Calculated properties

trigonal YGa2N3 in P3m1, Mn atom occupying a Ga lattice site (MnGa) (site 2 of 2), 1-in-8 replacement by PBE → net spin magnetisation per cell 4 Bohr magnetons, max. atomic spin moment m_s 3.007 Bohr magnetons
orthorhombic Ta2AsP in Imm2 by PET-MAD-S 1.6 (machine-learned potential) → cell volume per atom 16.5 Å^3/atom
Ta2NbB2 in P4/mbm by rSCAN (remark: doubtful: it includes the strain energy of another functional's geometry) → formation energy referenced to the P4/mbm phases of Nb3B2 and Ta3B2 3.363 meV/atom
orthorhombic BN (boron nitride) in Fmm2, 2D form, 2-layer slab by rev-vdW-DF2 → electron affinity χ 1.80 eV; vs experimental value: BN (cubic, F-43m): electron affinity -0.3 eV